Compound	Symmetry	Case	Method	Direction-averaged hole mass mh (harmonic mean) [m_e]	Average in-plane stress (σxx + σyy)/2 (tensile > 0) [GPa]	expt.
6H-SiC	P63mc	+2% biaxial strain in the (0001) plane	DFT-PBEsol	0.507	10.96	SiC (6H, P63mc): hole mass 1 m_e (p-type, Hall measurements)